DFT results

Crystal & Space group & Method & Remark & Result \\
\hline
Ni1 Sc1 Sn3 & Cmmm & r²SCAN & - & density of states at the Fermi level 0.32 per eV per atom \\
Cs1 O3 Rb1 Zr1 & C2/c & r²SCAN & - & nearest-neighbour Zr–O distance 1.93 Å; nearest-neighbour Rb–O distance 2.77 Å; nearest-neighbour Cs–O distance 3.06 Å \\
Ba3CaTe4 & P2/c & r²SCAN+rVV10 & - & ΔE(VB1–VB2) 0.00 eV \\
Ni4 P4 Ti3 & Pm & r²SCAN & - & real part of the dielectric function at 633 nm 5.3; imaginary part of the dielectric function at 633 nm 22 \\
C₁₂H₁₄Cu₃N₁₆O₆ & P1̄ & r²SCAN+rVV10 & - & nearest-neighbour O–H distance 0.98 Å; nearest-neighbour C–H distance 1.08 Å; nearest-neighbour N–N distance 1.15 Å; nearest-neighbour C–O distance 1.24 Å; nearest-neighbour C–N distance 1.33 Å; nearest-neighbour Cu–O distance 1.95 Å \\
Br5 Cl1 Cs2 Nb1 & I4mm & HSE & - & largest magnitude of the magnetisation integrated over one Nb-centred atomic sphere 0.63 Bohr magnetons \\
Al2 Eu1 Te4 & P4/nbm & r²SCAN+rVV10 & - & m_e* (∥ ab) 0.32 m₀; electron effective mass along [001] 0.24 m₀ \\
Co5 Cu1 Li4 O12 & C2/m & r²SCAN+U shifted to the HSE06 gap & - & calculated absorption threshold measured from the band-gap energy 0.05 eV; threshold energy for direct absorption of 10 per micrometer 1.30 eV; direct absorption coefficient at 589 nm 21 per μm; η_max of an ideal 0.5 μm thick solar cell (direct transitions only) 30.4 % \\
Ca2 N1 Pt1 Rh1 & P4/mmm & r²SCAN & - & Im ε_inter at ħω = 0.5 eV 40; Im ε_inter at ħω = 0.75 eV 31; Im ε_inter at ħω = 1 eV 32; Im ε_inter at ħω = 1.25 eV 25; Im ε_inter at ħω = 1.5 eV 23; Im ε_inter at ħω = 2 eV 14 \\
C2 Li1 O6 Rh1 & R3̄ & r²SCAN & - & m_e* (∥ ab) 3.4 m₀; electron effective mass along [001] 6.8 m₀ \\
Ba1 Te3 Ti1 & C222₁ & r²SCAN+rVV10 & - & average Bader volume of Ba 29.4 Å3; average Bader volume of Ti 10.9 Å3; average Bader volume of Te 39.5 Å3 \\
Ag1 Al1 Ba1 & C2/m & r²SCAN & - & hyperbolic bandwidth 0.00 eV; mean interband ε″ (800–2500 nm) 26 \\
Ag2InPaI8 & P-1 & r²SCAN+rVV10 & - & average Bader volume of Ag 24.6 Å3; average Bader volume of In 29.4 Å3; average Bader volume of Pa 21.1 Å3; average Bader volume of I 47.4 Å3 \\
CaZn8 & I4/mmm & r²SCAN & elastically unstable & C11 54.9 GPa; C12 86.9 GPa; C13 43.5 GPa; C33 118 GPa; C44 27.2 GPa; C66 26.4 GPa \\
Pt1 Rh1 Y2 & Fm3̄m & r²SCAN & - & average Bader volume of Y 14.4 Å3; average Bader volume of Rh 25.3 Å3; average Bader volume of Pt 27.9 Å3 \\
At3 P1 Zn3 & Pm & r²SCAN+rVV10 & - & conduction-band density-of-states effective mass 0.13 m₀; effective density of states at the conduction band edge at room temperature 1.2e+18 cm⁻³; energy offset of the second conduction band from the first 0.70 eV; hole effective mass m_p* 0.88 m₀; valence-band density-of-states effective mass 1.3 m₀; valence band effective density of states N_v at room temperature 3.7e+19 cm⁻³ \\
Ga1 Ir1 Zr2 & P2₁/m & r²SCAN & - & average QTAIM charge of Zr 1.61 e; average QTAIM charge of Ir -2.33 e; average QTAIM charge of Ga -0.89 e \\
Al2 N1 Nb3 & P4₁32 & r²SCAN & - & bare intraband plasma frequency ħω_p 1.87 eV; position of the lowest plasmon resonance 19.59 eV; solar absorptance at zero transmittance 43 %; daylight transmittance of a 10 nm film 23 %; mean interband ε″ (800–2500 nm) 44 \\
Mg3 Ni1 O4 & Cmmm & GW (G0W0 from r²SCAN) & - & calculated min. direct gap 5.68 eV; calculated band gap with SOC 5.67 eV; renormalisation factor Z at the valence-band maximum 0.71; CBM quasiparticle weight Z 0.70 \\
Ca1 Pt2 Sn1 & P6₃/mmc & r²SCAN & - & average Bader volume of Ca 12.5 Å3; average Bader volume of Pt 24.4 Å3; average Bader volume of Sn 20.0 Å3 \\
Cr3 N1 Ru1 & Pm3̄m & r²SCAN & - & bulk modulus B 164 GPa \\
Ba2 Ga4 Sn1 Zn3 & P4̄m2 & r²SCAN & - & density of states at the Fermi level 0.38 per eV per atom \\
Nb6 Rh1 Ti1 & Cmmm & r²SCAN & - & real part of the dielectric function at 633 nm -11; imaginary part of the dielectric function at 633 nm 28 \\
Ca2 Mn1 Rh2 & Immm & r²SCAN & - & density of states at the Fermi level 0.41 per eV per atom \\